{"compound": "CH₂C(CH₂)N(ads) → CH₂CN(ads) + CH₂(ads) on mixed-terminated (Hf/N) HfN(100)", "method": "rev-vdW-DF2", "stretched C–C distance of the dissociating bond in the transition state [Å]": 2.28, "ν_imag of the transition state (magnitude, slab frozen) [cm^-1]": 250, "total net Bader charge of the adsorbed species in the TS geometry [e]": -1.70, "zero-point energy contribution to the forward activation barrier [eV]": -0.10}
{"compound": "LiNbO3-type lithium metatantalate", "system": "Nb dopant on a Ta site", "method": "r2SCAN with HSE06 band edges", "remark": "the carriers may be the host's own; a charge may not be stable; such peaks were too low in GaN", "emission maximum assuming radiative electron capture by a center of charge +3 [eV]": 3.17}